First-principles data

DFT (r2SCAN) predicts that FeTc2O4 (Imm2) has a formation energy of -1.3 eV/atom.
hybrid DFT (HSE06) predicts that O4RhV (I41md, #109) has a computed least direct gap of 1.38 eV.
DFT (r2SCAN) predicts that CoNaS2 (Fd-3m, #227) has a magnetic moment of 0.0 μB/atom.
DFT (r2SCAN) gives Mn2Sn3 (C2/m) a bulk modulus of 54 GPa.
DFT (PBE) predicts that BaMnO4 (I41/amd, #141) has a largest atomic moment of 0.70 μB, a magnetisation of 0.11 T, a size of the spin polarisation at Fermi level of 100 % and a lead of parallel spins over the best other order of 8.1 meV per magnetic atom.
hybrid DFT (HSE06) predicts that Cd3I5NaSe (Cm, #8) has a formation energy of -0.8 eV/atom.
DFT (r2SCAN) gives MgNi3O6 (R3, #146) a formation energy of -1.4 eV/atom.
r2SCAN+rVV10 gives Cs3Bi2Cl9 (R3m) a volume of 32 Å³/atom.
DFT (r2SCAN) gives O4Sn2Th (I4/mmm, #139) a magnetic moment of 0.0 μB/atom.
HSE06+D3 predicts that NbO4V (P212121, #19) has a volume of 11 Å³/atom.
DFT (PBE) predicts that HgPt4U (F-43m, #216) has a largest atomic moment of 1.86 μB, a magnetisation of 0.00 T, a size of the spin polarisation at Fermi level of 0.0 % and a lead of parallel spins over the best other order of -4 meV per magnetic atom.
BEEF-vdW predicts that hexagonal Laves phase Be2V has a volume of 10 Å³/atom.